the wet-etch step in which aqueous F⁻ breaks the Sn-O bond of the SnO cluster model Sn(OH)-OSnOH (3 added explicit waters, c(etchant) = 1 mol/L, via initial addition of the new group to the metal) was studied in ωB97M-V/SMD//B3LYP-D4 (remark: this method missed its lab check; the metal has fewer neighbors than in many solids, so may react far more easily than its film; the metal may hold too few waters; ωB97M-V's barriers on metals are below measured ones; forms with a further bridge, which can be much lower, were left out), where its gas-phase electronic part of the Gibbs energy barrier at 25 °C equals -3.9 kJ/mol, its continuum solvation part of the Gibbs energy barrier at 25 °C equals 31.3 kJ/mol, its zero-point part of the Gibbs energy barrier at 25 °C equals -0.4 kJ/mol, its thermal enthalpy part of the Gibbs energy barrier at 25 °C equals -3.4 kJ/mol and its entropic (-TΔS) part of the Gibbs energy barrier at 25 °C equals 6.6 kJ/mol.
A Ga atom (bonded to 4 O; 3.64 Å from the defect) at an O vacancy with two H 3.5 and 4.1 Å away (charge 0; as two H on metals; the missing O was bonded to 1 In and 2 Ga; the metals nearest to the vacant site are Ga at 2.0 Å, In at 2.0 Å, Ga at 2.3 Å, In at 3.0 Å and In at 3.5 Å) in In-Ga-O in the amorphous phase (In:Ga at. ratio 1:2) was studied in r2SCAN meta-GGA (remark: such values missed their lab check; a learned potential made the glass), where its quadrupole coupling C_Q of ⁷¹Ga equals -19.5 MHz and its field-gradient asymmetry η equals 0.88.